Simulation summary

We ran r²SCAN+rVV10 + transition-state theory with a kT/h prefactor on a Si dangling bond (backed by three O) near the interface of SiO2 on Si(001) (model 2) (2.6 Å into the amorphous SiO2 from interface 1, total charge 0, reaction: Si• + H2 → Si-H + H) (remark: one path at one site in one model; the reactants have a lower arrangement; the same calculation in HSE06 missed its lab check) and found that its log10 of the zero-point-corrected forward rate per second (at 125 °C) is 9.4 and its log10 of the zero-point-corrected forward rate per second (at 400 °C) is 11.1. When interstitial H in a non-crystalline In-Ga-Zn mixed oxide (In:Ga:Zn = 2:2:1 by moles of metal) (E$_F$ at CBM, ½H$_2$ as reference state, 168-atom structure no. 3) is calculated with HISS (remark: a learned potential made the glass; not checked against measurements), the formation energy at the most stable site (charge +1) is -0.65 eV and the formation energy at the most stable site (charge -1, counting only the hydride at -1) is 0.42 eV. We ran r²SCAN+rVV10//rev-vdW-DF2 on N/Ti-terminated TiN(100) with adsorbed TiI₃ (remark: the same calculation in rev-vdW-DF2 missed its lab check) and found that its adsorption energy (negative if bound) is -3.85 eV and its formation energy (against Ti(s), HI(g) and H2(g)) is -6.68 eV. When a substitutional nitrogen impurity (N_O) in amorphous InGaZnO$_4$ prepared by melt quenching at 3 K/ps (charge -1, as a nitride ion, with N bonded to Ga at 1.87 Å, Zn at 1.94 Å, In at 2.07 Å, In at 2.15 Å) is calculated with DFT (r2SCAN) (remark: a learned potential made the glass), the highest harmonic wavenumber of the defect's atoms, with the host held is 689 cm-1 and the Bader charge of that N is -1.55 e. We ran HSE06 on r²SCAN geometries on a Zn atom (bonded to 4 O; 3.57 Å from the defect) at interstitial H (charge -1; as H on metal; nearest metals Zn at 1.5 Å, In at 2.0 Å, In at 3.3 Å, Zn at 3.6 Å and In at 3.7 Å) in amorphous InGaZnO_x (In/Ga/Zn molar ratio 1/1/2) (remark: such values missed their lab check; a learned potential made the glass; usually not the lowest form at this charge; includes a lasting rearrangement of the glass) and found that its quadrupole coupling C_Q of ⁶⁷Zn is -23.1 MHz. We ran a mean-field microkinetic model on optB88-vdW//rev-vdW-DF2 (worse than guessing on published processes) on thermal ABC-type ALD of RuAl (A = RuO$_4$, B = Al(CH$_3$)$_2$Cl, C = H$_2$) on Al-terminated RuAl(100) (doses: 10 Pa for 2 s then 100 Pa for 10 s then 100 Pa for 10 s, with 5 s purges) (remark: this model missed its lab check; saturation is unsure, as dense layers rebuild the surface; no growth of RuAl, with solid Al2O3 favoured; that may be false, as this functional puts deposition too far uphill) and found that its net Al growth per cycle (200 °C) is 0.00 atoms/nm², its net Ru growth per cycle (200 °C) is 0.00 atoms/nm², its net Al growth per cycle (400 °C) is 0.00 atoms/nm² and its net Ru growth per cycle (400 °C) is 0.00 atoms/nm². When vacancies created by randomly removing Al atoms in tetragonal AlTi (P4/mmm) (concentration 24% on the aluminum sublattice, 11.8 per 100 sites overall) is calculated with DFT (PBEsol) (remark: the lattice partly rebuilt itself on relaxing; a cell changed shape, which a film might not allow), the typical distance from Al to the nearest Al is 2.69 Å, the typical distance from Al to the nearest Ti is 2.68 Å and the typical distance from Ti to the nearest Ti is 2.70 Å. When TiCl$_4$ adsorbed on GaN(0001) with OH on 3/4 of the top Ga atoms and H$_2$O on the remaining 1/4 (undissociated, 0.95 molecules/nm²) is calculated with ωB97M-V//r²SCAN+rVV10 (remark: not checked against measurements; partly dissociated, with a bond stretched by over 18%; the slab has an unscreened polarization field; the surface is metastable, as it has a lower form; a bond of the surface opens), the adsorption energy (negative if bound) is -1.51 eV. We ran hybrid DFT (HSE06) on the Ti$_\text{Al}$ defect in w-AlN (charge state q = 0, spin S = 1/2) and found that its distance from Ti to N (the 3 nearest N) is 1.99 Å, its stretching force constant between Ti and N (the 3 nearest N) is 9.5 eV/Å², its distance from Ti to N (the 4th nearest N) is 2.04 Å and its stretching force constant between Ti and N (the 4th nearest N) is 7.4 eV/Å². When the Be$_\text{Si}$ defect in β-Si$_3$N$_4$ (charge state -2, free-carrier scattering neglected, defect concentration 1 × 10²⁰ cm⁻³, directionally averaged) is calculated with r²SCAN + T-matrix and Boltzmann transport (remark: this method missed its lab check on dopants that give free carriers; the defect's scattering is probably a little low; the change in the bonds probably reaches beyond the atoms calculated; this method makes the pure crystal's conductivity far too high; a defect's relative effect may be much too large), the reduction of the lattice thermal conductivity at 300 K is 22 %. We ran DFT-LDA on Pca2₁ ZrO$_2$ with Ca on 3.12% and Nb on 6.25% of the cation sites (at zero stress, single quasirandom Zr$_{29}$Nb$_2$CaO$_{64}$ supercell without domain walls, tensor axes: 1 long axis, 3 along P (P = 0 in fluorite)) (remark: not checked against measurements) and found that its piezoelectric constant e33 is -1.74 C/m², its piezoelectric constant e31 is -1.30 C/m², its piezoelectric constant e32 is -1.71 C/m², its piezoelectric constant e15 is -0.18 C/m² and its piezoelectric constant e24 is 0.82 C/m². We ran r²SCAN+rVV10 on MoO2Cl2 adsorbed on a full inhibitor layer of phenol (bound by phenol + OH* → C6H5O* + H2O; 3.6 per nm²) on amorphous Al$_2$O$_3$ surface with an OH density of 7.2 nm⁻² (surface cell area 1.11 nm²) (remark: one patch of a glass that a learned potential made; the slab has a lower form) and found that its shortest distance from the molecule's Mo to an inhibitor's C is 3.60 Å, its height of the precursor's Mo above the undisturbed layer's top heavy atom is -0.1 Å and its net Bader charge of the adsorbed molecule is -0.03 e. When interstitial Sc in diamond cubic Si (Fd-3m) (net spin 2 μB at charge +1 and 3 μB at charge 0) is calculated with DD-r²SCAN (remark: the spin is unsure; such values missed their lab check), the relaxation energy (charge +1, from the geometry of charge 0) is 0.06 eV, the Huang Rhys factor (charge +1, from the geometry of charge 0) is 2.1, the effective phonon energy (charge +1, along the +1/0 configuration coordinate) is 28 meV, the relaxation energy (charge 0, from the geometry of charge +1) is 0.05 eV, the Huang Rhys factor (charge 0, from the geometry of charge +1) is 1.9 and the effective phonon energy (charge 0, along the +1/0 configuration coordinate) is 27 meV. When the gas-phase reaction SiCl3(NHtBu) → SiCl3(NH2) + Me2C=CH2 is calculated with PBE0-D3(BJ), the magnitude of the transition state's imaginary frequency is 1240 cm-1, the C-H distance in the transition state (breaking bond) is 1.219 Å, the N-C distance in the transition state (breaking bond) is 2.398 Å and the N-H distance in the transition state (forming bond) is 1.598 Å. We ran r²SCAN-D4//ωB97X-D3(BJ) on gaseous Mo(iPrCp) (name: (isopropylcyclopentadienyl)molybdenum) and found that its vertical ionization energy is 6.01 eV. When (111) cleavage through a layer of interstitial H in cubic Al (Fm$\bar{3}$m) (H coverage 3.63 atoms nm⁻² or 1 per 4 primitive 1×1 cells, no net cell charge, cleavage through a 2.30 Å interlayer gap) is calculated with DFT (r2SCAN), the rigid separation energy (at a rigid opening of 0.25 Å) is 0.142 J/m², the rigid separation energy (at a rigid opening of 0.45 Å) is 0.356 J/m², the rigid separation energy (at a rigid opening of 0.65 Å) is 0.571 J/m², the rigid separation energy (at a rigid opening of 0.9 Å) is 0.798 J/m², the rigid separation energy (at a rigid opening of 1.4 Å) is 1.120 J/m² and the rigid separation energy (at a rigid opening of 2.2 Å) is 1.387 J/m². We ran transition-state theory on HSE06-D3(BJ)//r²SCAN+rVV10 on the etch step (*Si)SiF3 + HF(g) + H2O(g) → *SiH + H2O(g) + SiF4(g) (HF breaking the last Si-Si back bond, with H2O as the proton's relay; once the site has reacted with 2 HF) on Si$_{0.5}$Ge$_{0.5}$(100)-(2×1), with one H on each dimer atom (starting site geometry: one Si bound to F (1.58 Å), F (1.59 Å), F (1.59 Å) and Si (2.33 Å), cell area: 1.22 nm²) (remark: r2SCAN+rVV10 missed its lab check on barriers; one random arrangement of the alloy) and found that its log10 of the rate constant of crossing the barrier in s⁻¹ (from the adsorbed state, 25 °C) is -10.9, its log10 of the rate constant of crossing the barrier in s⁻¹ (from the adsorbed state, 250 °C) is -2.0 and its log10 of the rate constant of crossing the barrier in s⁻¹ (from the adsorbed state, 600 °C) is 2.7. We ran r²SCAN-D4//ωB97X-D3(BJ) on the product complex of the gas-phase protolysis Ni(CH2CHCH2)Cp + HCl → NiCpCl + CH3CHCH2 (in the singlet electronic state) (remark: not checked against measurements) and found that its enthalpy at 298 K relative to the separated reactants is -97.9 kJ/mol. When the reaction O-H* + GaEt3 → O-GaEt2* + C2H6 (first ligand exchange) on hydroxylated (0001) surface of wurtzite-type ZnO, bearing 5.6 bridging OH groups per square nanometre (1.08 nm² supercell) is calculated with r²SCAN+rVV10 (remark: this method missed its lab check on barriers; the polar slab has an unscreened field), the activation barrier (from an intermediate) is 0.99 eV, the transition-state energy (relative to the separated reactants) is -1.02 eV and the reverse barrier (from the adsorbed products) is 1.55 eV. When the reaction O-[C3H9Si]* + Hf(MeCp)2Me(OMe) → O-Hf(MeCp)2(OMe)* + [C3H9Si]Me (Hf(MeCp)2Me(OMe) = methoxo(methyl)bis(methylcyclopentadienyl)hafnium) at a full inhibitor layer of (dimethylamino)trimethylsilane (bound by SiMe3(NMe2) + H* → SiC3H9* + C2H7N; 2.5 per nm²) on amorphous HfO$_2$ surface with an OH density of 6.7 nm⁻² (lateral cell area 1.19 nm², under 10 Pa of gas) is calculated with transition-state theory on optB88-vdW//r²SCAN+rVV10 (remark: not checked against measurements; a higher saddle may lie on the way; a spectator ligand has slipped on or left its metal; an unconfirmed saddle; one patch of a glass that a learned potential made; with estimated vibrations), the log10 of the net rate per site in s⁻¹, ignoring competing reactions (150 °C) is -34.4, the log10 of the net rate per site in s⁻¹, ignoring competing reactions (250 °C) is -28.6 and the log10 of the net rate per site in s⁻¹, ignoring competing reactions (350 °C) is -24.6. We ran rev-vdW-DF2//r²SCAN+rVV10 on the reaction O-AlMe2* + H2O → O-AlMe(OH)* + CH4 (co-reactant's ligand exchange; following O-H* + AlMe3 → O-AlMe2* + CH4; the grafted Al is bonded to one O and one OH of the surface) on hydroxylated α-cristobalite SiO$_2$(101) with 4.9 single silanols per nm² (1.63 nm² supercell) (remark: not checked against measurements) and found that its adsorption energy before reaction (negative if bound) is -0.89 eV, its reaction energy (from the separated reactants to the separated products) is -1.47 eV, its reaction energy (from the separated reactants to the separated products, at the best site found) is -1.85 eV and its reaction energy (from the separated reactants to the adsorbed products, before desorption) is -1.18 eV. When a Ga atom (neighbours O at 1.83, 1.89, 2.01 and 2.16 Å; H at 1.58 Å; nearest metal In at 2.90 Å; 1.58 Å from the defect) at an O vacancy holding one H (charge +1; as H on metal; the missing O was bonded to 1 Ga and 3 Zn; nearest metals Ga at 1.7 Å, Zn at 1.9 Å, Zn at 2.5 Å, Zn at 2.6 Å and Zn at 3.2 Å) in amorphous InGaZnO_x (In/Ga/Zn molar ratio 1/1/4) is calculated with LAK ΔSCF on r²SCAN geometries (remark: not checked against measurements; a learned potential made the glass; includes a lasting rearrangement of the glass; without the cell's charged background, about 0.2 eV higher per unit of positive charge), the core-level Ga 2p binding-energy shift (relative to its element's mean in the defect-free film) is 0.21 eV. When the reaction Mo(cht)(CO)3 → C10H7MoO3* + H* (by C-H scission; Mo(cht)(CO)3 = tricarbonyl(cycloheptatriene)molybdenum) at a full inhibitor layer of (dimethylamino)trimethylsilane (bound by SiMe3(NMe2) → SiC5H14N* + ½ H2; 2.0 per nm²), less one molecule per cell, on bare W(110) surface (surface cell area 1.48 nm²) is calculated with r²SCAN+rVV10 (remark: an unconfirmed saddle; other bonds change too), the Bader charge of the reacting W atom at the transition state is 0.24 e, the Bader charge of the reacting C atom at the transition state is -0.41 e and the Bader charge of the reacting H atom at the transition state is -0.15 e. When the dissociation of adsorbed ZnCl into adsorbed Zn and Cl on Ni(111) is calculated with rev-vdW-DF2 (remark: this method missed its lab check), the activation barrier from the adsorbed reactant is 0.18 eV. We ran rev-vdW-DF2 on Sb atom adsorbed on the surface of a freestanding 1T-SnSe$_2$ monolayer (remark: a shallow level, mostly set by the cell's size; depends on the cell's size; such values missed their lab check) and found that its transition level above valence band (+1/0) is 0.39 eV, its transition level below conduction band (+1/0) is 0.32 eV and its transition level relative to the vacuum level (+1/0) is -5.78 eV. When wurtzite AlN doped with 25% B on the cation sites, with the dopants aligned in continuous columns along the c axis (zero stress, Al$_{36}$B$_{12}$N$_{48}$ supercell, lowest-energy unconstrained polarization switching path found for 48 formula units) is calculated with HSE06 on r²SCAN+rVV10 geometries (remark: not checked against measurements), the switching barrier is 86.7 meV per formula unit. When the Sn$_\text{Al}$ defect in CsCl-type AlNi is calculated with RPBE (remark: not checked against measurements), the relaxation volume is 8.1 Å³, the slope of the formation energy with tensile biaxial strain in the (001) plane is -52 meV/% and the slope of the formation energy with tensile strain under uniaxial stress along [100] is -16 meV/%. We ran DFT (r2SCAN) on an O atom (bonded to 2 In and 1 Ga; 3.51 Å from the defect) at an O vacancy holding one H (charge -1; as H on metal; the missing O was bonded to 2 In and 1 Ga; nearest metals In at 2.0 Å, In at 2.0 Å, In at 3.4 Å, In at 3.4 Å and In at 3.5 Å) in amorphous In-Ga-O with In:Ga = 3:1 (remark: not checked against measurements; a learned potential made the glass; metals trap two of the electrons, and in HSE06 such forms are almost never as stable as charge +1; without the cell's charged background, about 0.2 eV higher per unit of positive charge; with the core hole its sign may differ) and found that its initial-state O 1s binding-energy shift (relative to its element's mean in the defect-free film) is -0.09 eV and its initial-state O 1s binding-energy shift (relative to the same atom without the defect) is -0.03 eV. When the reaction CH3* → CH3(g) (desorption of a radical) at a surface Si atom on otherwise H-covered 4H-SiC(0001) (a neighbouring Si bears H, 0.98 nm² cell) is calculated with rev-vdW-DF2//r²SCAN+rVV10 (remark: not checked against measurements), the desorption energy is 3.86 eV. When orthorhombic RuLu$_3$ (Pnma) (at the r2SCAN equilibrium geometry, lattice constants ordered c < a < b) is calculated with r²SCAN + spin-orbit coupling + Boltzmann transport with a constant relaxation time (remark: the same calculation in r2SCAN missed its lab check on Hall coefficients for a constant mean free path), the ordinary weak-field Hall coefficient at 295 K (negative if electron-like) (field along a) is -10.9 ×10⁻¹⁰ m³/C, the ordinary weak-field Hall coefficient at 295 K (negative if electron-like) (field along b) is -16.7 ×10⁻¹⁰ m³/C, the ordinary weak-field Hall coefficient at 295 K (negative if electron-like) (field along c) is -2.44 ×10⁻¹⁰ m³/C and the ordinary weak-field Hall coefficient at 295 K (negative if electron-like) (averaged over directions) is -10.0 ×10⁻¹⁰ m³/C. When the aqueous cleavage of the Ge-O bond of GeCl3-OGeH3 (a cluster model of GeO2) by OH⁻ (3 further explicit waters, etchant at 1 mol/L, associative path) is calculated with ωB97M-V/SMD//B3LYP-D4 (remark: this method missed its lab check), the electronic energy of the reactant complex relative to the separated reactants is -25.8 kJ/mol, the electronic energy of the first transition state relative to the separated reactants (Ge-O forms and H transfer) is -24.7 kJ/mol, the electronic energy of the first intermediate relative to the separated reactants (adduct) is -145.6 kJ/mol, the electronic energy of the second transition state relative to the separated reactants (Ge-O forms) is -124.6 kJ/mol, the electronic energy of the second intermediate relative to the separated reactants (adduct) is -134.1 kJ/mol and the electronic energy of the third transition state relative to the separated reactants (2 H transfers) is -99.1 kJ/mol. When gaseous MnS2⁺ (triplet, rearranged, cation of: manganese disulfide) is calculated with ωB97X-D3(BJ), the harmonic wavenumber (mode 1 of 3 in ascending order) is 172 cm-1, the harmonic wavenumber (mode 2 of 3 in ascending order) is 339 cm-1 and the harmonic wavenumber (mode 3 of 3 in ascending order) is 693 cm-1.